DFT results

At the G₀W₀@r²SCAN, with the vacuum from r²SCAN level, a (10-14)-oriented surface of YSc(BO3)2 (R-3) (remark: about 0.9 eV more on a face of like energy) shows an E_vac − E_VBM (G0W0, lowest-energy surface) of 8.73 eV and a G0W0 electron affinity of the most stable surface of 0.70 eV.
According to band alignment in G0W0 (on r²SCAN's bands), a (001)-oriented surface of Cd10P2O4S9F4 (P-4) (remark: the crystal distorts in a learned potential) has an E_vac − E_VBM (G0W0, lowest-energy surface) of 8.14 eV and a depth of the G0W0 quasiparticle conduction band edge below the vacuum level of 5.56 eV.
At the band alignment in G0W0 (on r²SCAN's bands) level, a (010)-oriented surface of Rb4NaLi3O4 (Cm) shows an E_vac − E_VBM (G0W0, lowest-energy surface) of 2.97 eV and a depth of the G0W0 quasiparticle conduction band edge below the vacuum level of -1.59 eV.
At the band alignment in G0W0 (on r²SCAN's bands) level, a (100)-oriented surface of CsLiO (Cmce) shows an E_vac − E_VBM (G0W0, lowest-energy surface) of 3.10 eV and a depth of the G0W0 quasiparticle conduction band edge below the vacuum level of -1.35 eV.
According to band alignment in G0W0 (on r²SCAN's bands), a (010)-oriented surface of NaGeSiN3 (Cc) has an E_vac − E_VBM (G0W0, lowest-energy surface) of 5.66 eV and a G0W0 electron affinity of the most stable surface of 1.78 eV.
According to G₀W₀@r²SCAN, with the vacuum from r²SCAN, a (0001)-oriented surface of Ca4Ta2O9 (P-3c1) has an E_vac − E_VBM (G0W0, lowest-energy surface) of 5.23 eV and a G0W0 electron affinity of the most stable surface of -1.81 eV.
According to band alignment in G0W0 (on r²SCAN's bands), a (211)-oriented surface of Na2Ba4O5 (P-1) has an E_vac − E_VBM (G0W0, lowest-energy surface) of 4.41 eV and a depth of the G0W0 quasiparticle conduction band edge below the vacuum level of -0.35 eV.
According to band alignment in G0W0 (on r²SCAN's bands), the (111) surface of LaYO2(CN2) (P21/m) has an E_vac − E_VBM (G0W0, lowest-energy surface) of 6.75 eV and a G0W0 electron affinity of the most stable surface of 1.06 eV.
At the band alignment in G0W0 (on r²SCAN's bands) level, a (001)-oriented surface of LiBa2Th2ONF8 (I-4m2) shows an E_vac − E_VBM (G0W0, lowest-energy surface) of 6.97 eV and a depth of the G0W0 quasiparticle conduction band edge below the vacuum level of 0.88 eV.
At the band alignment in G0W0 (on r²SCAN's bands) level, a (010)-oriented surface of ordered Hg0.25Zn0.75S (Pmn21) shows an E_vac − E_VBM (G0W0, lowest-energy surface) of 7.08 eV and a depth of the G0W0 quasiparticle conduction band edge below the vacuum level of 4.38 eV.
According to G₀W₀@r²SCAN, with the vacuum from r²SCAN, a (11-20)-oriented surface of Ba2BiSbO6 (R-3) has an E_vac − E_VBM (G0W0, lowest-energy surface) of 6.02 eV and a depth of the G0W0 quasiparticle conduction band edge below the vacuum level of 2.75 eV.
According to band alignment in G0W0 (on r²SCAN's bands), the (100) surface of RbTaNb2O8 (P2/c) has an E_vac − E_VBM (G0W0, lowest-energy surface) of 4.82 eV and a depth of the G0W0 quasiparticle conduction band edge below the vacuum level of -0.86 eV.
According to G₀W₀@r²SCAN, with the vacuum from r²SCAN, a (001)-oriented surface of Ca2ScAlO5 (Pnma) (remark: about 0.3 eV less on a face of like energy) has an E_vac − E_VBM (G0W0, lowest-energy surface) of 7.37 eV and a G0W0 electron affinity of the most stable surface of 1.42 eV.
According to band alignment in G0W0 (on r²SCAN's bands), a (11-20)-oriented surface of Ba6BiSc(BO3)6 (R-3) (remark: about 2.1 eV more on a face of like energy) has an E_vac − E_VBM (G0W0, lowest-energy surface) of 4.74 eV and a G0W0 electron affinity of the most stable surface of -1.67 eV.
According to band alignment in G0W0 (on r²SCAN's bands), a (100)-oriented surface of alpha-strontium monoaluminate (remark: from the mean of two faces 1.4 eV apart; about 0.6 eV more on a face of like energy) has an E_vac − E_VBM (G0W0, lowest-energy surface) of 8.48 eV and a G0W0 electron affinity of the most stable surface of 1.08 eV.
At the band alignment in G0W0 (on r²SCAN's bands) level, a (20-1)-oriented surface of Ra2Ba2O(O2)3 (P2/m) shows an E_vac − E_VBM (G0W0, lowest-energy surface) of 5.31 eV and a depth of the G0W0 quasiparticle conduction band edge below the vacuum level of 0.99 eV.